First-principles data

With PET-OMat-S (machine-learned potential), we obtain for Mn2FePt9 (P-3m1) a shear modulus (Hill average) of 76.15 GPa, a Young's modulus (Hill average) of 202.3 GPa, an elastic constant C11 of 315.8 GPa, an elastic constant C12 of 145.7 GPa, an elastic constant C13 of 128.1 GPa and an elastic constant C33 of 332.6 GPa.